First-principles data

LDA (VWN) run on GdSn3 (space group Pm-3m) (remark: not the ground state) finished: calculated band gap = 0.00 eV